DFT results

[r2SCAN+rVV10] α-cristobalite SiO2(101) with 4.9 single silanols per nm², band of the O-H stretch of hydrogen-bonded OH bonded to Si (one mode per cell) at the reacting site after the step O-H* + MoOCl4 → O-MoOCl3* + HCl, 1.6 nm² cell (remark: not checked against measurements; the product may have lower forms): infrared intensity (per cell, field normal to the surface) = 130 km/mol
[GGA-PBEsol] Si(110) covered with hydrogen except at the reacting site, band of the Si-H stretch of SiH bonded to three Si (2 modes per cell) beside the reacting site before the step Ga(CH3)3(g) → Ga(CH3)2* + CH3* (at two bonded surface atoms (bare Si and bare Si)), 1.3 nm² supercell (remark: not checked against measurements; rough, from few k-points): infrared intensity (per cell, summed over both in-plane directions) = 120 km/mol